Simulation summary

According to hybrid DFT (HSE06), CsSiS3 (P-1) (remark: doubtful: the cell's symmetry or starting geometry may have kept it from a lower structure) has a computed energy gap of 3.33 eV.